Computed values

* oxygen on Zr(0001), after 1 L of O2 at 400 K: kinetic Monte Carlo on r²SCAN (VASP) O_ads coverage 0.033 ML
* O/Pt(111) at +2.5% strain: PET-MAD (a learned potential) adsorption energy of oxygen at a coverage of 1/4 ML -2.30 eV, ΔE_ads(O, 1/4 → 1/2 ML) -1.70 eV, differential O adsorption energy from 1/2 to 1 ML -0.714 eV, frequency of the oxygen vibration normal to the surface at 1/4 ML coverage 424 1/cm
* C migration along the Si⁰–Si²⁺–O path at the Si(001)/SiO2 interface (model A, entry 47, Si–Si distance 2.36 Å, Si–O–Si angle 147°): PET-MAD (a learned potential) site energy difference (final site minus initial site) 3.10 eV, migration barrier 3.27 eV
* Sb hopping along O-Si⁴⁺-O in amorphous SiO2 with an oxygen vacancy (around 105: Si-O-Si 144° and 167°): HSE06 (CP2K, on relaxed structures) formation energy with respect to the atom in crystalline silicon 3.12 eV, site energy difference (final site minus initial site) -0.599 eV
* Σ17(530) boundary in copper whose interstice 1 is occupied by sulfur: r²SCAN segregation energy per defect -0.923 eV, GB energy 0.544 J m-2, excess volume 0.675 Å, grain boundary specific resistivity 0.4894 fΩ m²
* a Σ9(114) grain boundary in W with Si in hole 1 and C in hole 3: PET-MAD (a learned potential) segregation energy per defect -1.75 eV, GB energy -0.233 J m-2, excess volume 0.874 Å
* C diffusion hop along (NH)_O–Si⁴⁺–O in Si(001)/SiO2 interface model A (around site 4, ∠Si–O–Si = 126° and 162°): PET-MAD (a learned potential) site energy difference (final site minus initial site) 0.960 eV, migration barrier 3.35 eV
* As for Si in plane 1 (site 1, with 1 Co and 3 Si as neighbours) at a contact of amorphous Co0.50Si0.50 on Si, sample 2: a tunnelling model on HSE06 + spin-orbit coupling log10(contact resistivity in ohm-cm²) -8.87
* interfacial Li migration in Si(110)/SiO2 (model H, O-Si⁴⁺-O path around site 5, θ(Si-O-Si) = 114°, 134°): HSE06 site energy difference (final site minus initial site) -0.0299 eV, migration barrier 0.214 eV
* Ge migration along the Si⁰–Si²⁺–O path at the Si(001)/SiO2 interface (model A, entry 4, Si–Si distance 2.37 Å, Si–O–Si angle 126°): PET-MAD (a learned potential) site energy difference (final site minus initial site) 1.09 eV, migration barrier 1.65 eV
* B hopping along O-Si⁴⁺-O at a thick rough Si(001)/SiO2 interface, model C (around 34: Si-O-Si 150° and 149°) at +2.0% strain: PET-MAD (a learned potential) site energy difference (final site minus initial site) -1.42 eV, migration barrier 1.67 eV
* O/Ta(110) at -4% strain: PET-MAD (a learned potential) adsorption energy of oxygen at a coverage of 1/4 ML -6.11 eV, ΔE_ads(O, 1/4 → 1/2 ML) -5.55 eV, differential O adsorption energy from 1/2 to 1 ML -4.64 eV, frequency of the oxygen vibration normal to the surface at 1/4 ML coverage 536 1/cm
* Σ13(510) Cu grain boundary with O substituted at the loose site and S at the tight site: PET-MAD (a learned potential) segregation energy per defect -0.771 eV, excess volume 1.14 Å
* Si migration along the Si⁰-Si³⁺-O path at the Si(110)/SiO2 interface (model A, entry 8, Si-Si bond length 2.34 Å, Si-O-Si bond angle 134°): HSE06 formation energy with respect to the atom in crystalline silicon 4.12 eV, site energy difference (final site minus initial site) -0.680 eV, migration barrier 0.918 eV
* Co Σ9(114) grain boundary: r²SCAN (our DFT code, on a learned potential's structure) grain boundary specific resistivity 0.4979 fΩ m²
* Al-on-Si defect in atomic layer 4 (site 8, next to 4 Si atoms) of the Si/amorphous Ti0.50Si0.50 junction, wide sample 7: HSE06 + spin-orbit coupling ΔE_seg (bulk reference) -0.785 eV, change in electron Schottky barrier height 0.410 eV
* a (20-21) grain boundary in Ru with O in hole 1: PET-MAD (a learned potential) segregation energy per defect -1.10 eV, excess volume 0.366 Å
* O/Nb(110) at +2% strain: BEEF-vdW (VASP) adsorption energy of oxygen at a coverage of 1/4 ML -4.87 eV, ΔE_ads(O, 1/4 → 1/2 ML) -4.59 eV, differential O adsorption energy from 1/2 to 1 ML -3.80 eV, work function at 1/4 ML relative to the clean surface -0.08 eV
* F3Si-OSiF3: OrbMol (a learned potential, on PBE0 structures) Si–O bond strength 6.451 eV, ΔE for the reaction with one F atom -0.360 eV
* S_Si in the film at the a-Ti0.50Si0.50/Si interface (sample 3, site 5, neighbors: 8 Ti, 1 Si): r²SCAN (our DFT code, on VASP's structure) ΔE_seg (bulk reference) -2.97 eV, change in electron Schottky barrier height 0.149 eV
* Mo Σ11(332) GB + O (interstitial, site 1): PET-MAD (a learned potential) segregation energy per defect -2.43 eV, excess volume 0.384 Å
* P hopping along Si³⁺-O-Ge(for Si⁴⁺) at a rough Si(001)/SiO2 interface (across 28: Si-O-Si 163°): HSE06 (VASP, on a learned potential's structure) formation energy with respect to the atom in crystalline silicon 3.85 eV, site energy difference (final site minus initial site) -0.848 eV
* S substituting for Ge in plane 1 (site 3, 2 Ge and 2 Si neighbors) at the a-Ti0.50(Si,Ge)0.50/Si0.5Ge0.5 interface, sample 7: PET-MAD (a learned potential, unrelaxed) ΔE_seg (bulk reference) -0.586 eV
* Σ5 coincidence-site-lattice (100) twist boundary in copper: r²SCAN GB energy 0.827 J m-2, excess volume 0.307 Å, grain boundary specific resistivity 0.1591 fΩ m²
* In in a void of the film (site 2, with 3 Ge and 4 Si as neighbours) at a contact of amorphous Ti0.50(Si,Ge)0.50 on Si0.5Ge0.5, sample 15: a tunnelling model on r²SCAN (VASP, relaxed, spin orbit: False) log10(contact resistivity in ohm-cm²) -9.06
* Sb-doped a-Ti0.50Si0.50/Si contact (sample 1, dopant on Si site 4 in plane 4, with 4 Si neighbors): r²SCAN (VASP, relaxed) ΔE_seg (bulk reference) -0.398 eV, change in electron Schottky barrier height -0.398 eV, dopant-induced volume change ΔV 9.00 Å3
* O/Hf(0001) at +3% strain: the mean of r²SCAN and BEEF-vdW adsorption energy of oxygen at a coverage of 1/4 ML -6.32 eV, ΔE_ads(O, 1/4 → 1/2 ML) -6.15 eV, differential O adsorption energy from 1/2 to 1 ML -5.42 eV, work function at 1/4 ML relative to the clean surface -0.30 eV, energy of surface–subsurface layer interchange in the presence of chemisorbed O 0.00 eV/atom
* a Σ5(210) grain boundary in Rh with O in hole 1: r²SCAN (our DFT code, on a learned potential's structure) grain boundary specific resistivity 0.8032 fΩ m²
* Ru (10-15) grain boundary with S at interstitial site 2: LDA (SIESTA, on a learned potential's structure, single-ζ) grain boundary specific resistivity 0.777 fΩ m²
* Σ11(113) grain boundary in rhodium, modeled in a 2-fold cell with silicon replacing the host atom at the small-volume site: r²SCAN (VASP, on a learned potential's structure, coarse mesh) segregation energy per defect -0.0240 eV, GB energy 0.465 J m-2
* S migration along Si³⁺–O–Pt (Pt substituting for Si⁴⁺) at the Si(110)/SiO2 interface under -0.1% strain (model C, across bridge 12, Si–O–Si angle 136°): r²SCAN (CP2K, relaxed, mesh: 1, spin orbit: False) site energy difference (final site minus initial site) -2.55 eV, migration barrier 0.429 eV
* Ru(11-22) GB: r²SCAN (VASP, on a learned potential's structure, coarse mesh) GB energy 0.782 J m-2